Simulation summary

Crystal & System & Theory & Remark & ¹⁷O C_Q [MHz] & ηQ \\
\hline
amorphous InGaZnO4 quenched at 270 K/ps & O atom (bonded to 4 In at 2.10 to 2.48 Å), defect-free, melt-quenched sample 8 & r2SCAN & such values missed their lab check; a learned potential made the glass & -1.54 & 0.43 \\